rev-vdW-DF2 gives the reaction SiH2I2* → SiHI2* + H* on Si-terminated tetragonal WSi2(112) precovered with 5.6 I per nm² (1.24 nm² cell) (remark: this method missed its lab check on clean surfaces' barriers; the surface itself rearranges; the layer has a lower arrangement that the search missed; the barrier may be too high, as the path starts above the reactants' lowest state; the layer rearranges into a higher form than its reference, and a lower one may exist; may include a further rebuilding of the surface; a lower path, on which other bonds change too, may exist) an activation energy from the adsorbed reactant of 2.32 eV.
RPBE//rev-vdW-DF2 predicts that chd* → cyclo[CH₂CHCHCHCHCH]* + H* over molybdenum (110) precovered with 5.3 iodine atoms per nm² (1.12 nm² cell, chd: 1,3-cyclohexadiene) (remark: the layer rearranges into a higher form than its reference, and a lower one may exist; the reactant is unbound in this method, so this means little) has an activation energy from the adsorbed reactant of 0.19 eV.
RPBE//rev-vdW-DF2 gives Ni(CO)₄* → Ni(CO)₃* + CO* on CH₃-precovered (5.3 nm⁻²) Al/Ni-terminated NiAl(110) (A = 0.94 nm²) (remark: the reactant is unbound in this method, so this means little) an activation energy from the adsorbed reactant of 0.29 eV.
optB88-vdW//rev-vdW-DF2 predicts that the surface reaction Ni(C₂H₅)Cl_ads → NiCl_ads + C₂H₅_ads on Ni₂Al₃(101̄1), Al termination (remark: the same calculation in rev-vdW-DF2 missed its lab check) has an activation energy from the adsorbed reactant of 0.52 eV.